DFT results

Within PBEsol0, Cl substituting for O (site 2 of 2) in ReO2F3 in P21/c (1 in 16) is found to have a calculated E$_{gap}$ (HOMO-LUMO) of 3.342 eV and a net spin magnetic moment per cell of 1 μ_B. Within AM05, InAlAsSb in Pm, #6 is found to have a calculated E$_{gap}$ (HOMO-LUMO) of 0.171 eV. A neutral Mn-on-Ge antisite in MnAlGe in Pnma, #62 (24-atom simulation cell) was studied in GGA-PBEsol (remark: doubtful: the moment doesn't fit the electron count, so bands are partly filled on this k-mesh), where its calculated E$_{gap}$ (HOMO-LUMO) equals 0.000 eV. Within r²SCAN+SOC, Bi incorporated on the Se sublattice in PbSe$_{2}$ in I4/mcm, #140 (1-in-16 replacement) is found to have a calculated E$_{gap}$ (HOMO-LUMO) of 0.000 eV. Bi substituting for Mg in MgVO3 in Cmcm (1 in 6) was studied in PBE0, where its calculated E$_{gap}$ (HOMO-LUMO) equals 2.338 eV, its net spin magnetic moment per cell equals 7 μ_B and its largest on-site spin moment equals 0.808 μ_B. Ga incorporated on the Ge sublattice (site 1 of 2) in YGe$_{2}$NbO$_{8}$ in I$\bar{4}$m2, #119 (1-in-8 replacement) was studied in HSE06 hybrid DFT, where its calculated E$_{gap}$ (HOMO-LUMO) equals 0.000 eV. A neutral O interstitial defect in K$_{2}$CdN$_{12}$ in C2/m, #12 (45-atom simulation cell) was studied in DD-RSH-CAM, where its calculated E$_{gap}$ (HOMO-LUMO) equals 5.095 eV, its net spin magnetic moment per cell equals 2 μ_B and its largest on-site spin moment equals 0.685 μ_B. A neutral In-on-Ga antisite (site 1 of 4) in InGa$_{4}$NAs$_{4}$ in Cm, #8 (30-atom simulation cell) was studied in r²SCAN+D3(BJ), where its calculated E$_{gap}$ (HOMO-LUMO) equals 0.000 eV. A neutral Hf vacancy (18-fold site) in Hf$_{2}$Co$_{12}$Si$_{7}$ in P$\bar{6}$, #174 (42-atom simulation cell) was studied in optPBE-vdW (remark: doubtful: the moment doesn't fit the electron count, so bands are partly filled on this k-mesh), where its calculated E$_{gap}$ (HOMO-LUMO) equals 0.000 eV. Within optB86b-vdW, Mg$_{6}$W$_{3}$O$_{14}$N in P1, #1 (distant dopant pair) is found to have a calculated E$_{gap}$ (HOMO-LUMO) of 0.991 eV. Within AM05, Ge incorporated on the P sublattice in Ga$_{4}$PAs$_{2}$Sb in Amm2, #38 (1-in-4 replacement) is found to have a calculated E$_{gap}$ (HOMO-LUMO) of 0.000 eV. Within LAK, a neutral Ta-on-Nb antisite (site 2 of 3) in ordered Ta$_{0.25}$Nb$_{0.75}$N in Amm2, #38 (24-atom simulation cell) is found to have a calculated E$_{gap}$ (HOMO-LUMO) of 0.000 eV. A neutral Ru-on-Sn antisite in ZrRu$_{2}$Sn in P4/mmm, #123 (32-atom simulation cell) was studied in vdW-DF3-opt1, where its calculated E$_{gap}$ (HOMO-LUMO) equals 0.000 eV. Within GGA-PBEsol, Ga5As3Sb2 in I-4m2 is found to have a calculated E$_{gap}$ (HOMO-LUMO) of 0.000 eV. Within r²SCAN+D3(BJ), Ti incorporated on the Ga sublattice in GaS in R$\bar{3}$m, #166 (25% Ti substitution) (remark: doubtful: the moment doesn't fit the electron count, so bands are partly filled on this k-mesh) is found to have a calculated E$_{gap}$ (HOMO-LUMO) of 0.000 eV. Within HSE06 hybrid DFT, P incorporated on the S sublattice (site 5 of 8) in TiSnPt$_{2}$S$_{8}$ in P3m1, #156 (1-in-32 replacement) is found to have a calculated E$_{gap}$ (HOMO-LUMO) of 0.000 eV. O incorporated on the Cl sublattice (site 2 of 2) in Rb$_{4}$AuICl$_{2}$ in P2/m, #10 (1-in-8 replacement) was studied in GGA-PBEsol, where its calculated E$_{gap}$ (HOMO-LUMO) equals 0.413 eV. A neutral F interstitial in TlFeF$_{6}$ in R$\bar{3}$, #148 (32-atom simulation cell) was studied in PBE0, where its calculated E$_{gap}$ (HOMO-LUMO) equals 2.620 eV, its net spin magnetic moment per cell equals 19 μ_B and its largest on-site spin moment equals 4.357 μ_B. Within rVV10, As substituting for Se (site 2 of 4) in Mo2CrS2Se4 in P3m1 (1 in 16) (remark: doubtful) is found to have a calculated E$_{gap}$ (HOMO-LUMO) of 0.000 eV. Bi substituting for Ge in Zn2Ge2PAs3 in C2 (1 in 8) was studied in TPSS, where its calculated E$_{gap}$ (HOMO-LUMO) equals 0.000 eV. Within r2SCAN meta-GGA, Sn substituting for Sb (next to 1 Al and 3 In) in InAlPSb in P3m1 (1 in 18) is found to have a calculated E$_{gap}$ (HOMO-LUMO) of 0.000 eV. Within MS0, Si incorporated on the Ga sublattice (site 2 of 3) in ordered Ga$_{0.375}$Al$_{0.625}$Sb in R3m, #160 (16.7% Si substitution) is found to have a calculated E$_{gap}$ (HOMO-LUMO) of 0.000 eV. Within WC, Cd substituting for Ga in Ga2SnTe in I-42d (6.25% Cd) is found to have a calculated E$_{gap}$ (HOMO-LUMO) of 0.000 eV. Ag$_{2}$BiO$_{3}$ in Pnn2, #34 was studied in HSE06 hybrid DFT, where its calculated E$_{gap}$ (HOMO-LUMO) equals 1.823 eV. Within GFN1-xTB (tight binding), Pt2CuS4 in P2/m is found to have a calculated E$_{gap}$ (HOMO-LUMO) of 0.000 eV. A neutral As vacancy (site 7 of 7) in Ga$_{4}$Al$_{4}$As$_{7}$Sb in Cm, #8 (32-atom simulation cell) was studied in r²SCAN+D4, where its calculated E$_{gap}$ (HOMO-LUMO) equals 0.000 eV. Within GGA-PBEsol, P incorporated on the Ge sublattice in stannite-type Cu$_{2}$HgGeS$_{4}$ (1-in-4 replacement) is found to have a calculated E$_{gap}$ (HOMO-LUMO) of 0.000 eV. Within HSE06 hybrid DFT, Sn substituting for Ga (site 2 of 4) in Ga4B2As3Sb3 in P3m1 (25% Sn) is found to have a calculated E$_{gap}$ (HOMO-LUMO) of 0.000 eV. A neutral In interstitial in In7AlAs5Sb3 in Pm (32-atom cell) was studied in PBEsol+D3(BJ), where its calculated E$_{gap}$ (HOMO-LUMO) equals 0.000 eV. Within HSE06 hybrid DFT, a neutral Sb vacancy (site 7 of 8) in Ga5Al3Sb8 in Cm (48-atom cell) is found to have a calculated E$_{gap}$ (HOMO-LUMO) of 0.000 eV. P incorporated on the As sublattice in BaCuAs in I4$_{1}$md, #109 (1-in-10 replacement) was studied in GGA-PBEsol, where its calculated E$_{gap}$ (HOMO-LUMO) equals 0.071 eV. Sn incorporated on the Se sublattice in chalcopyrite AgGaSe$_{2}$ (1-in-16 replacement) was studied in vdW-DF-cx, where its calculated E$_{gap}$ (HOMO-LUMO) equals 0.152 eV.